- β-SiC, Ti_Si center, neutral: HSE06 (partly with r2SCAN force constants) + T-matrix and Boltzmann transport (remark: the same calculation in r2SCAN missed its lab check; may not be converged in the phonon mesh; from a small supercell, whose images affect the defect strongly) threshold defect concentration (10% decrease in lattice thermal conductivity κ_lat, 300 K) 6.1e+18 per cm³, threshold defect concentration (50% decrease in lattice thermal conductivity κ_lat, 300 K) 1.3e+20 per cm³